DFT results

silicon (Fd-3m), H_i at the 30° Shockley partial, Burgers vector 1/6⟨112⟩, line along ⟨110⟩, glide plane (111), core structure: glide set, with its core atoms paired along the line, one defect per 15.4 Å of line by HSE06 on r²SCAN geometries (remark: the same calculation in r2SCAN missed its lab check) → binding energy to the dislocation (positive if they attract, charge +1) 0.58 eV, binding energy to the dislocation (positive if they attract, charge -1) 0.64 eV
silicon carbide (P6₃mc), substitutional B on the Si site at the C core of the basal 90° Shockley partial dislocation, 4H polytype, Burgers vector 1/3⟨1-100⟩, line along ⟨11-20⟩, glide plane (0001), core structure: glide set, with the double-period reconstruction, one defect per 12.3 Å of line by dielectric-dependent r²SCAN hybrid on r²SCAN geometries (remark: the same calculation in r2SCAN missed its lab check in Si) → binding energy to the dislocation (positive if they attract, charge -1) 0.47 eV